crystal, space group, method, average Bader volume of Cd [Å^3], average Bader volume of Te [Å^3], average Bader volume of S [Å^3]
rhombohedral ordered CdTe₀.₅S₀.₅, "R3m, #160", r2SCAN+rVV10, 22.5, 41.5, 31.7